Calculated properties

According to r²SCAN, B interstitial defect near the interface between SiO2 and the underlying Si3N4 (1.1 Å into the amorphous Si3N4 from interface 2, bonded to 1 N + 2 O at charge +3, bonded to 1 N + 1 O + 1 Si at charge -1) (remark: one site in one model; includes a wider rearrangement of the stack; not converged with the cell's size; the same calculation in HSE06 missed its lab check) has an ε(+1/-1) − E_VBM, a-Si3N4 of 1.25 eV.